First-principles data

compound & symmetry & method & calculated band gap [eV] & observed \\
\hline
CaNbNO2 & P4mm & TPSSh & 2.89 & CaNbNO2 (Pnma): optical gap = 1.9 eV (powder, diffuse reflectance onset) \\